Computed values

Ba2FeH6 in Fm-3m was studied in revTPSS, where its cell volume per atom equals 13.2 A^3/atom.
BaCaBiH (barium calcium bismuth hydride) in P-6m2, hexagonal was studied in r2SCAN-L, where its enthalpy of formation equals -0.86 eV atom⁻¹.
Within r2SCANh+SOC, Ag8SF6 in R-3, rhombohedral (+0.5% biaxial strain in the (10-10) plane) is found to have a computed minimum direct energy gap of 1.114 eV, a strain energy of 0.090 meV atom⁻¹ and an avg. in-plane stress (+ = tension) of 0.157 GPa.
VNbP2 in Pmc21 (on the lattice of VWP2) was studied in HSE06, where its computed Eg equals 0.00 eV.
PbGe2Si2 in R3m, rhombohedral was studied in HSE06, where its enthalpy of formation equals 0.24 eV atom⁻¹.
Sr2SnPbSi (strontium tin lead silicide) in Pm, monoclinic was studied in HSE12s, where its computed Eg equals 0.00 eV.
thorium nitride fluoride in R-3m, rhombohedral (+0.75% biaxial strain in the (0001) plane) was studied in HSE06 (remark: without LO-TO splitting), where its top zone-centre optical mode equals 581 cm^-1.
intermetallic Hf2NbPt in Fm-3m, cubic was studied in r2SCAN, where its total EPC strength λ equals 0.588 and its electronic mean free path ℓ at 300 K equals 3.322 nm.
Within PBEsol+DMFT, Cr3SnGe2 (chromium tin germanide) in P6/mmm, hexagonal is found to have a highest long-lived on-site d-electron moment in the paramagnetic (PM) phase of 0.555 μB, a largest instantaneous d-shell magnetic moment of 2.056 μB and a quasiparticle mass enhancement of 1.542.
Within PBEsol, ScGaAlN3 in P3m1 (-1.5% biaxial strain in the (0001) plane) is found to have a strain energy of 8.343 meV atom⁻¹ and an avg. in-plane stress (+ = tension) of -9.048 GPa.
Within r2SCAN, Zr2VTiSi4 (zirconium vanadium titanium silicide) in Pm, monoclinic is found to have a mean bond length between the V site and its 7 nearest neighbours of 2.636 Å.
scandium polonide in P63/mmc, hexagonal was studied in HSE06 (remark: doubtful), where its Fermi velocity averaged over the Fermi surface equals 4.191 10⁵ m/s.